HISS gives a (110)-oriented Mn4Fe2PtNi3 surface (P4mm) (6.0 Å film) a calculated band gap of 0.00 eV. PBEsol+DMFT predicts that Nb3GaN (Cmcm) has a calculated band gap of 0.00 eV. r2SCAN+rVV10 predicts that a (010)-oriented MnSbS2Cl surface (Pnma) (7.5 Å film) (remark: not the ground state) has a calculated band gap of 1.60 eV. HSE gives the (010) surface of TiV2WN2 (Imm2) (6.3 Å film) a calculated band gap of 0.00 eV.